Calculated properties

| Formula | Space group | System | measured | Theory | Remark | ω_max(Γ) [cm⁻¹] |
|---|---|---|---|---|---|---|
| RuIrGeSi | P4mm | +1% biaxial strain in the (001) plane | - | SevenNet-l3i5 (machine-learned potential) | without LO-TO splitting | 329 |
| GaAl2P2As | Imm2, #44 | - | - | DFT-PBEsol | without LO-TO splitting | 433 |
| 4H-GaSe | - | +2.4% biaxial strain in the (0001) plane, other dimensions held | unstrained GaSe (ε, P-6m2): highest zone-centre phonon = 308 cm⁻¹ (298 K, A1' mode, Raman) | r²SCAN+D3(BJ)-ATM | without LO-TO splitting | 300 |
| WTaCuAl5 | P4/mmm, #123 | - | - | SevenNet-l3i5 (machine-learned potential) | without LO-TO splitting | 356 |